Calculated properties

amorphous Ga-Zn-O with Ga:Zn = 1:1, Ga atom (neighbours O at 1.84, 1.84 and 1.87 Å; nearest metal Ga at 3.02 Å; 2.84 Å from the defect) with the most spin in its sphere at an O vacancy holding one H (charge 0; as H on metal; the missing O was bonded to 2 Ga and 2 Zn; nearest metals Zn at 1.8 Å, Ga at 2.1 Å, Zn at 2.6 Å, Ga at 2.8 Å and Zn at 3.1 Å)
functional: LAK on r2SCAN geometries
remark: a learned potential made the glass; it may ionize in a larger cell; this form is never the stable one in HSE06
local s spin magnetization inside the PAW sphere: 0.133 electrons
atomic p spin population (PAW sphere): 0.091 electrons
net spin of d character in the atom's projector augmented-wave sphere: 0.001 electrons

a-InGaZnO$_{4}$ model prepared by cooling at 3 K/ps, In atom (neighbours O at 2.06, 2.14, 2.17, 2.25, 2.27 and 2.37 Å; nearest metal Zn at 2.96 Å; 5.86 Å from the defect) at an O vacancy holding one H (charge 0; as H on metal; the missing O was bonded to 3 Ga; nearest metals Ga at 1.7 Å, Ga at 1.9 Å, Ga at 2.2 Å, Ga at 3.0 Å and Zn at 3.4 Å)
functional: DFT-r2SCAN
remark: a learned potential made the glass; this form is never the stable one in HSE06
local s spin magnetization inside the PAW sphere: 0.002 electrons
atomic p spin population (PAW sphere): 0.002 electrons
net spin of d character in the atom's projector augmented-wave sphere: 0.001 electrons

amorphous In-Ga-Zn oxide (In:Ga:Zn = 5:1:6), H atom (neighbours Zn at 1.72 Å (which has 3 O), Zn at 1.79 Å (3 O); nearest O at 2.59 and 2.70 Å) at an O vacancy holding one H (charge 0; as H on metal; the missing O was bonded to 1 In, 1 Ga and 2 Zn; nearest metals Ga at 1.6 Å, In at 2.0 Å, Zn at 2.6 Å, Zn at 2.7 Å and Zn at 2.7 Å)
functional: DFT-r2SCAN
remark: a learned potential made the glass; it may ionize in a larger cell; this form is never the stable one in HSE06
local s spin magnetization inside the PAW sphere: 0.028 electrons

amorphous In-Ga-Zn oxide (In:Ga:Zn = 3:1:2), Ga atom (neighbours O at 1.85, 1.94, 1.97, 1.99 and 2.04 Å; nearest metal Ga at 2.84 Å; 4.25 Å from the defect) at an O vacancy with one H 3.6 Å away (charge 0; as H on metal; the missing O was bonded to 3 In and 1 Ga; the metals nearest to the vacant site are Zn at 1.7 Å, Ga at 1.8 Å, In at 2.5 Å, Zn at 2.9 Å and Zn at 3.5 Å)
functional: LAK on r2SCAN geometries
remark: a learned potential made the glass; this form is never the stable one in HSE06
local s spin magnetization inside the PAW sphere: 0.002 electrons
atomic p spin population (PAW sphere): 0.002 electrons
net spin of d character in the atom's projector augmented-wave sphere: 0.000 electrons

amorphous In-Zn-O with In:Zn = 1:5, H atom (neighbours In at 1.81 Å (which has 4 O), In at 1.92 Å (5 O); nearest O at 2.75 and 2.85 Å) at an O vacancy holding one H (charge 0; as H on metal; the missing O was bonded to 3 In; nearest metals In at 2.1 Å, In at 2.2 Å, In at 2.8 Å, In at 3.5 Å and Zn at 3.6 Å)
functional: HSE06 on r2SCAN geometries
remark: a learned potential made the glass; it may ionize in a larger cell; this form is never the stable one in HSE06
local s spin magnetization inside the PAW sphere: 0.009 electrons

amorphous Ga$_{2}$O$_{3}$ (a-Ga$_{2}$O$_{3}$), H atom (neighbours Ga at 1.56 Å (which has 3 O); nearest O at 2.41 and 2.62 Å) at an O vacancy holding one H (charge 0; as H on metal; the missing O was bonded to 3 Ga; nearest metals Ga at 1.8 Å, Ga at 2.3 Å, Ga at 2.8 Å, Ga at 3.1 Å and Ga at 3.6 Å)
functional: LAK on r2SCAN geometries
remark: a learned potential made the glass; this form is never the stable one in HSE06
local s spin magnetization inside the PAW sphere: 0.001 electrons

amorphous In-Ga-Zn oxide (In:Ga:Zn = 2:1:3), H atom (neighbours Zn at 1.66 Å (which has 2 O), In at 1.79 Å (5 O); nearest O at 2.62 and 2.64 Å) at an O vacancy with one H 3.0 Å away (charge 0; as H on metal; the missing O was bonded to 2 In and 2 Zn; the metals nearest to the vacant site are In at 1.8 Å, Zn at 2.1 Å, Zn at 2.1 Å, Zn at 2.5 Å and Zn at 3.4 Å)
functional: DFT-r2SCAN
remark: a learned potential made the glass; the structure isn't a minimum in HSE06; this form is never the stable one in HSE06
local s spin magnetization inside the PAW sphere: 0.005 electrons

amorphous multicomponent oxide with In, Ga and Zn cations in a mole ratio of 2:3:1, In atom (neighbours O at 2.10, 2.10, 2.13, 2.21 and 2.33 Å; nearest metal In at 2.99 Å; 1.94 Å from the defect) at an O vacancy with one H 3.0 Å away (charge 0; as H on metal; the missing O was bonded to 2 In, 1 Ga and 1 Zn; the metals nearest to the vacant site are In at 1.9 Å, In at 2.0 Å, In at 2.6 Å, In at 2.9 Å and In at 3.4 Å)
functional: LAK on r2SCAN geometries
remark: a learned potential made the glass; the structure isn't a minimum in HSE06; this form is never the stable one in HSE06
local s spin magnetization inside the PAW sphere: 0.031 electrons
atomic p spin population (PAW sphere): 0.042 electrons
net spin of d character in the atom's projector augmented-wave sphere: 0.011 electrons

amorphous Ga-Zn oxide (Ga:Zn = 2:1), Zn atom (neighbours O at 1.89, 1.98, 2.01 and 2.18 Å; nearest metal Zn at 2.92 Å; 4.2 Å from the defect) at an O vacancy holding one H (charge 0; as H on metal; the missing O was bonded to 2 Ga and 1 Zn; nearest metals Ga at 1.8 Å, Ga at 1.8 Å, Zn at 2.2 Å, Ga at 3.0 Å and Zn at 3.1 Å)
functional: LAK on r2SCAN geometries
remark: a learned potential made the glass; this form is never the stable one in HSE06
local s spin magnetization inside the PAW sphere: 0.003 electrons
atomic p spin population (PAW sphere): 0.000 electrons
net spin of d character in the atom's projector augmented-wave sphere: 0.004 electrons

amorphous multicomponent oxide with In, Ga and Zn cations in a mole ratio of 1:3:2, O atom (neighbours Ga at 1.83 Å (which has 4 O), Ga at 1.88 Å (3 O), Zn at 2.00 Å (4 O); 3.03 Å from the defect) at an O vacancy holding one H (charge 0; as H on metal; the missing O was bonded to 1 In and 2 Ga; nearest metals Ga at 1.7 Å, In at 2.2 Å, Ga at 2.8 Å, Ga at 2.8 Å and Ga at 3.3 Å)
functional: HSE06 on r2SCAN geometries
remark: a learned potential made the glass; this form is never the stable one in HSE06
local s spin magnetization inside the PAW sphere: 0.008 electrons
atomic p spin population (PAW sphere): 0.055 electrons

amorphous multicomponent oxide with In, Ga and Zn cations in a mole ratio of 1:1:4, H atom (neighbours Ga at 1.68 Å (which has 4 O), Zn at 1.71 Å (4 O), Zn at 2.20 Å (4 O); nearest O at 2.38 and 2.41 Å) at an O vacancy holding one H (charge 0; as H on metal; the missing O was bonded to 2 Ga and 2 Zn; nearest metals Ga at 1.8 Å, Zn at 1.8 Å, Zn at 2.5 Å, Ga at 2.6 Å and Zn at 3.3 Å)
functional: DFT-r2SCAN
remark: a learned potential made the glass; it may ionize in a larger cell; this form is never the stable one in HSE06
local s spin magnetization inside the PAW sphere: 0.003 electrons

amorphous In-Zn-O with In:Zn = 5:1, O atom (neighbours Zn at 1.85 Å (which has 3 O), Zn at 1.98 Å (4 O), In at 2.08 Å (4 O); 2.38 Å from the defect) with the most spin in its sphere at interstitial H (charge 0; as H on metal; nearest metals Zn at 1.8 Å, In at 2.2 Å, In at 2.8 Å, In at 3.0 Å and Zn at 3.1 Å)
functional: HSE06 on r2SCAN geometries
remark: a learned potential made the glass; the structure isn't a minimum in HSE06; this form is never the stable one in HSE06
local s spin magnetization inside the PAW sphere: 0.005 electrons
atomic p spin population (PAW sphere): 0.288 electrons

amorphous multicomponent oxide with In, Ga and Zn cations in a mole ratio of 1:3:6, Ga atom (neighbours O at 1.86, 1.89 and 1.91 Å; H at 2.09 Å; nearest metal Zn at 3.07 Å; 2.09 Å from the defect) with the most spin in its sphere at an O vacancy holding one H (charge 0; as H on metal; the missing O was bonded to 2 Ga and 2 Zn; nearest metals Ga at 1.8 Å, Ga at 2.1 Å, Zn at 2.5 Å, Zn at 2.9 Å and Zn at 2.9 Å)
functional: HSE06 on r2SCAN geometries
remark: a learned potential made the glass; this form is never the stable one in HSE06
local s spin magnetization inside the PAW sphere: 0.076 electrons
atomic p spin population (PAW sphere): 0.080 electrons
net spin of d character in the atom's projector augmented-wave sphere: 0.009 electrons